Calculated properties

r2SCAN meta-GGA predicts that HfTi₂Mn₉ (C2/m, No. 12) has an enthalpy of formation of -0.03 eV per atom.

r2SCAN meta-GGA gives Sc₃MgO (Pmmm, No. 47) a width of the photon-energy range with hyperbolic dispersion of 0.00 eV and an average imaginary part of the interband relative permittivity (800–2500 nm) of 26.